| crystal | system | method | remark | result |
|---|---|---|---|---|
| a-InZnO (In:Zn = 2:1) | In atom (bonded to 5 O; to 6 O without the defect; 2.86 Å from the defect) at interstitial H (charge +1; as a hydroxyl; nearest metals Zn at 2.4 Å, In at 2.8 Å, In at 2.8 Å, In at 2.9 Å and In at 3.2 Å) | HSE06 on r2SCAN geometries | such values missed their lab check, which had only other elements; a learned potential made the glass | quadrupole coupling constant C_Q of ¹¹⁵In -284 MHz |
| a-InGaO (In:Ga = 2:1) | In atom (bonded to 5 O and 1 H; to 6 O without the defect; 2.31 Å from the defect) at an O vacancy holding one H (charge +1; as H on metal; the missing O was bonded to 4 In; nearest metals In at 2.1 Å, In at 2.1 Å, In at 2.4 Å, In at 2.5 Å and Ga at 3.4 Å) | r2SCAN meta-GGA | such values missed their lab check, which had only other elements; a learned potential made the glass | quadrupole coupling constant C_Q of ¹¹⁵In 213 MHz; asymmetry parameter η of the electric field gradient tensor 0.18 |
| a-InZnO (In:Zn = 5:1) | In atom (with a share of the trapped electrons; neighbours O at 2.13, 2.14 and 2.15 Å; nearest metal Zn at 2.65 Å; 4.02 Å from the defect) at interstitial H (charge -1; as a hydroxyl; nearest metals In at 2.5 Å, In at 2.6 Å, In at 2.6 Å, In at 2.8 Å and In at 2.9 Å) | r2SCAN meta-GGA | such values missed their lab check, which had only other elements; a learned potential made the glass; it may ionize in a larger cell; metals trap two of the electrons, and in HSE06 such forms are almost never as stable as charge +1 | quadrupole coupling constant C_Q of ¹¹⁵In -318 MHz; asymmetry parameter η of the electric field gradient tensor 0.36 |